Q: What does r²SCAN+rVV10 on rescaled rev-vdW-DF2 geometries give for a single Sc dopant replacing a host atom 2.2 Å under the Rh(111) surface (remark: the same calculation in rev-vdW-DF2 missed its lab check on pure metals; the slab may have a lower magnetic state)?
A: The substitution energy E_sub (Sc on the Rh site, elemental solid reference states) is -2.65 eV and the energy of the impurity at this site relative to the same kind of site 4.3 Å deep (negative means more stable here) is -0.59 eV.

Task: estimate the r2SCAN result for argon trapped by the titanium vacancy in hexagonal Al1 C1 Ti2 (space group P6₃/mmc) (Ar next to 5 Ti and 7 Al, one Al atom moved from its own site to a site of Ti) (remark: not checked against measurements; the lone vacancy reconstructs, with one Al atom moved from its own site to a site of Ti).
Answer: binding energy E_b between the vacancy and the Ar interstitial (zero-point vibrations omitted, positive if binding is favourable) 3.82 eV and interstitial Ar–vacancy binding energy including zero-point energy (positive = attractive) 3.84 eV

Task: estimate the r²SCAN on r²SCAN+rVV10 geometries result for a C atom (in a molecule with no bond to the surface; bonded to H, 2 C and Ir; C-C 1.43 Å, C-Ir 2.27 Å; one of 4 alike) of intact adsorbed (1,5-cyclooctadiene)(ethylcyclopentadienyl)iridium on α-cristobalite SiO₂(101) surface with 4.9 single silanol groups per nm² (coverage 0.61 per nm²).
Answer: Bader atomic charge q(C) in the electronic ground state -0.16 e, Bader charge on C in the core-hole state, including the charge of the hole -1.24 e, increase in the adsorbate's Bader electron population with the core hole (an overestimate of the charge transfer) 0.07 and spread of initial-state C 1s binding-energy shifts over like sites (maximum minus minimum) 0.16 eV

Task: estimate the RPBE//rev-vdW-DF2 result for CoCp(CO)2 adsorbed on Co/Si-terminated CoSi(100) precovered with 5.1 I per nm² (1.56 nm² cell) (remark: the same calculation in rev-vdW-DF2 missed its lab check on clean surfaces).
Answer: adsorption energy (negative values indicate binding) 1.97 eV and coverage-induced change in adsorption energy from the clean surface (positive if weaker) 2.76 eV

Task: estimate the r²SCAN molecular dynamics result for one impact of a neutral 35 eV Ar atom on Cl-terminated Si₀.₅Ge₀.₅(100)-(2×1) (one Cl per dimer atom) (incident along the normal, aimed at a point 0.1 Å from the middle of the widest gap between the top atoms, on a line that passes 1.85 Å from Ge 1.2 Å below the top and 0.23 Å from Ge 2.5 Å below the top, slab at 0 K, depths below the host's highest atom, negative above it) (remark: one trajectory, not a mean).
Answer: E_kin of the projectile at 1 fs 35.03 eV, E_kin of the projectile at 6 fs 34.98 eV, E_kin of the projectile at 11 fs 34.71 eV, E_kin of the projectile at 16 fs 34.17 eV, E_kin of the projectile at 21.1 fs 33.82 eV and E_kin of the projectile at 26.2 fs 34.01 eV

Q: What does harmonic transition-state theory on optB88-vdW//rev-vdW-DF2 give for the reaction between adsorbed Al(CH₃CH(CH₂)CH₃)2 and adsorbed NiCl₂ yielding Al(CH₃CH(CH₂)CH₃)2Cl and NiCl adsorbates on aluminum-terminated Ni₂Al₃(101̄1) (remark: the same calculation in rev-vdW-DF2 missed its lab check on barriers; a lower path, on which other bonds change too, may exist)?
A: The log10 of the forward rate constant in s⁻¹ at 200 °C, per site at unit coverages is 3.7, the log10 of the forward rate constant in s⁻¹ at 300 °C, per site at unit coverages is 5.3, the log10 of the forward rate constant in s⁻¹ at 400 °C, per site at unit coverages is 6.5 and the log10 of the site-normalized backward rate constant in s⁻¹ at unit coverages, 300 °C is 4.0.

Q: What does r²SCAN+rVV10 on r²SCAN geometries give for one impact of a neutral 25 eV Ar atom on Si(111), with one H on each top Si atom, after 7.8 exchanges per nm² of H for F (incident along the normal, on a line that passes 1.72 Å from F 1.6 Å above the top and 1.72 Å from Si at the top, slab at 0 K) (remark: not checked against measurements; the slab is thin for this impact; one trajectory, not a mean)?
A: The net impact-induced energy change after slab relaxation, counting departed species at rest and taking the unimpacted slab plus free projectile as zero is 7.54 eV.

Task: estimate the PBEsol on HSE06 geometries result for a Cr-for-La substitution in A-lanthana (charge +1, spin 1, about C3v symmetry, nucleus: Cr with 4 O at 1.77 to 1.82 Å, part of the defect and with the most spin) (remark: not checked against measurements).
Answer: eQV_zz/h at the ⁵³Cr nucleus -2.50 MHz

Q: What does PBE0-D3(BJ)/SMD//B3LYP-D4 give for the aqueous cleavage of the Si-Si bond of SiF-Si across the dimer of a nine-atom cage cut from Si(100) and capped with H (a cluster model of silicon) by water (3 further explicit waters, in pure water, associative path) (remark: this method missed its lab check; the change with temperature is unreliable)?
A: The log10 of the Eyring rate constant per bond (s⁻¹) in pure water at 80 °C is 0.8 and the log10 of the Eyring rate constant per bond (s⁻¹) in pure water at 160 °C is 1.3.

Q: What does optB86b-vdW on r²SCAN geometries give for In solute in cubic Al1 Sc1 (space group Pm3̄m) (rich limits set by the pure elements or spontaneous vacancies, ignoring other compounds) (remark: the same calculation in r2SCAN missed its lab check; this route is in doubt)?
A: The equilibrium activation energy for diffusion by the Sc vacancy mechanism, relative to its most stable site (Sc-rich limit) is 4.52 eV, the equilibrium E_a for Al-vacancy-assisted diffusion from the ground-state site, Sc-rich is 2.91 eV, the equilibrium E_a for Sc-vacancy-assisted diffusion from the ground-state site, Al-rich is 1.66 eV and the equilibrium activation energy for diffusion by the Al vacancy mechanism, relative to its most stable site (Al-rich limit) is 3.86 eV.

Task: estimate the r²SCAN + T-matrix and Boltzmann transport result for a Fe interstitial in zinc-blende boron nitride (charge -1, 1 unpaired electron, no free-carrier scattering, 1e20 defects/cm³, 300 K, relaxation-time approximation) (remark: this method missed its lab check on dopants that give free carriers; the defect's scattering is probably a little low; leaves out scattering by the defect's spin or reorientation; may not be converged in the phonon mesh).
Answer: frequency below which phonons contribute 50% of κ_L 6.4 THz and phonon MFP at 50% thermal conductivity accumulation 140 nm

Q: What does HSE06 on r²SCAN geometries give for As_Ga at the Ga core of the perfect 60° dislocation in cubic GaAs (gallium arsenide) (space group F4̄3m) (Burgers vector 1/2⟨110⟩, line along ⟨110⟩, glide plane (111), core structure: glide set, with a 5/7 ring and a single period, one defect per 16.0 Å of line) (remark: not checked against measurements)?
A: The lowest-formation-energy charge state in the dislocation core, E_F at midgap is 0.00 e, the most stable charge state in the bulk with the Fermi level at mid-gap is 1 e, the charge transition level ε(+2/+1) in the bulk, relative to the VBM is 0.50 eV and the charge transition level ε(+1/0) in the bulk, relative to the VBM is 0.86 eV.

Task: estimate the PBE0-D3(BJ)//ωB97X-D3(BJ) result for the gas-phase reaction of the N,N'-dimethylacetamidinate complex Rh(Me-amd)(CO)₂ with CH₃SH to form Rh(CH₃S)(CO)₂ and N,N'-dimethylacetamidine (HMe-amd: N,N'-dimethylacetamidine, Me-amd: N,N'-dimethylacetamidinate) (remark: the same calculation in ωB97M-V missed its lab check on activation energies; the saddle lies below the separated products).
Answer: activation enthalpy at 298 K relative to the separated reactants on the singlet surface 12.9 kJ mol⁻¹

Q: What does HSE06 give for a vacancy–Mg defect pair (V_O–Mg_Zn) in wurtzite zinc oxide (space group P6₃mc) (net spin 1 μB at charge +1 and 0 μB at charge 0) (remark: one charge is never the lowest (negative U); the pair isn't bound at some charges)?
A: The mass-weighted atomic displacement between the relaxed +1 and 0 charge states is 5.03 amu^½ Å and the largest atomic displacement between the +1 and 0 charge states is 0.33 angstrom.

Q: What does r2SCAN give for Cl on O's site in amorphous In-Ga-Zn oxide (In:Ga:Zn = 5:1:6) (at an O site originally bonded to Ga at 1.87 Å, Zn at 2.02 Å, Zn at 2.10 Å, Zn at 2.14 Å) (remark: a learned potential made the glass; not checked against measurements; one site in one model; one of its charges may have a lower form; may include the glass's own relaxation; includes a lasting rearrangement of the glass; in a larger cell the conduction band may take its electrons)?
A: The (1-/1+) CTL below the CBM is -1.21 eV.

Q: What does DD-PBE0 on HSE06 geometries give for a Zr–O defect pair (Zr_Al–O_N) in wurtzite aluminum nitride (charge +1, spin 1/2, about Cs symmetry, nucleus: N with 4 Al at 1.90 to 2.00 Å and 1 Zr at 2.69 Å, 2.69 Å from the atom with the most spin)?
A: The isotropic part of the nitrogen-14 hyperfine tensor is 2.82 MHz, the dipolar hyperfine coupling T of ¹⁴N (A∥ = A_iso + 2T) is 0.90 MHz, the quadrupolar coupling constant C_Q for nitrogen-14 is 0.77 MHz and the Voronoi spin population of the atom is 0.026 electrons.

Q: What does r²SCAN-D4/SMD//B3LYP-D4 give for the aqueous etch step in which H2O cleaves the Ge-Ge bond of GeH(GeH₃)(OH)-GeH₃ (cluster model of Ge) with assistance from H₃PO₄ (3 further explicit waters, etchant at 1 mol/L, direct path with no adduct) (remark: this method missed its lab check; in ωB97M-V/SMD it lies below a neighboring minimum, so is no barrier from that side)?
A: The Gibbs energy ΔG of transition state 2 (transfer of hydrogen) relative to the infinitely separated reactants at 25 °C is 126.4 kJ mol⁻¹.

Q: What does HSE06 give for a Ga vacancy near the Si₃N₄/Al₀.₂₅Ga₀.₇₅N interface, polar faces (5.8 Å into the Al0.25Ga0.75N from interface 1, the metal face, (0001), of Al0.25Ga0.75N against Si3N4, at a site bonded to 4 N) (remark: one site in one model; a metastable level; the defect moves or rebonds away from this site; this method missed its lab check)?
A: The (+3/+2) charge transition level above the VBM of Al₀.₂₅Ga₀.₇₅N is 1.12 eV, the trap depth below the Al₀.₂₅Ga₀.₇₅N conduction band edge, +3/+2 transition is 2.60 eV, the E_t − E_v (+3/+2), a-Si₃N₄ is 0.29 eV, the separation between the amorphous Si₃N₄ conduction-band edge and the +3/+2 trap level, E_C − E_t is 4.15 eV, the (+2/+1) charge transition level above the VBM of Al₀.₂₅Ga₀.₇₅N is 1.01 eV and the trap depth below the Al₀.₂₅Ga₀.₇₅N conduction band edge, +2/+1 transition is 2.71 eV.

Task: estimate the r²SCAN+rVV10 result for the band of the Hf-O stretch of OH bonded to two Hf (one mode per cell) at the reacting site after the step O-H* + MoO2Cl2 → O-MoO2Cl* + HCl on OH-terminated amorphous HfO₂ (6.7 OH nm⁻²) (1.2 nm² cell) (remark: not checked against measurements; one small patch, and a learned potential made the glass; the product may have lower forms; less sure, as it couples to atoms that were held).
Answer: I_IR per cell (E ⊥ surface) 24 km/mol

Task: estimate the r2SCAN result for Cl on C's site next to P on C's site in 4H-SiC (space group P63mc) (4H polytype, charge 0, Cs symmetry, atom: the defect's P, with 4 Si as neighbours).
Answer: on-site force constant along the stiffest axis (all other atoms fixed) 31.9 eV/Å², self-force constant along the middle principal axis with the rest of the lattice frozen 28.6 eV/Å² and self-force constant along the softest principal axis with the rest of the lattice frozen 20.3 eV/Å²

Task: estimate the r²SCAN+rVV10 result for a rearranged form of hydroxylated tetragonal SrTiO3(001), SrO-ended, with OH that bridge two Sr and lattice OH, after replacing 6.6 OH per nm² by F (1.21 nm² cell).
Answer: initial-state mean Bader charge of the surface strontium atoms that go on to bond 2 added F 1.63 e, average Bader charge on surface Sr atoms with 2 added F, after surface modification 1.66 e, average initial length of the Sr–O back bonds left unbroken by the modification, for surface Sr atoms that bond to 2 added F 2.634 angstrom and final mean length of surviving Sr–O back bonds at surface Sr coordinated by 2 added F 2.654 angstrom

Q: What does PBEsol ΔSCF on r²SCAN+rVV10 geometries give for a Br atom (bonded to Si) of intact adsorbed SiBr4 on (111) surface of iridium with 25% of its fcc hollows occupied by oxygen in a 2×2 superstructure (coverage 0.98 per nm²) (remark: not checked against measurements; at best metastable, as a reacted form is lower)?
A: The Br 3d5/2 binding energy shift relative to Br bonded to Si in gas-phase SiBr₄ (work function of the adsorbate-free surface added) is -1.82 eV.

Task: estimate the DD-r²SCAN result for an O–Cd defect pair (O_P–Cd_Ga) in zinc-blende gallium phosphide (in its lowest form at each charge) (remark: not checked against measurements).
Answer: relaxation volume in charge state -2 with the Fermi level at the valence band maximum -4.6 Å3, relaxation volume ΔV_rel of the -2 charge state, Fermi energy at the conduction band edge 1.2 Å3, minimum dE_f/dε over defect orientations for biaxial tensile strain in the (001) plane, q = -2, E_F at the VBM -25 meV/%, max. slope of formation energy vs. (001) biaxial tensile strain across orientational variants of the defect, q = -2, E_F = VBM 140 meV/%, strain derivative of the defect formation energy for uniaxial stress along [110] (tensile strain positive), charge state -2, E_F at the VBM, minimum over defect orientations -52 meV/% and maximum strain derivative of the defect formation energy over orientations, uniaxial tension along [110], charge state -2, Fermi level at the VBM 68 meV/%

Q: What does HSE06 give for a substitutional nitrogen impurity (N_O) in an amorphous oxide of In and Ga in the atomic ratio 1:5 (at an O site originally bonded to Ga at 1.84 Å, Ga at 1.90 Å, Ga at 1.98 Å) (remark: a learned potential made the glass; not checked against measurements, and a related check on crystals missed; one site in one model; includes a lasting rearrangement of the glass)?
A: The ΔE_rxn of O vacancy filling (½N₂ reference, charge +2 → -1, E_F = E_C, negative when favored) is 0.10 eV.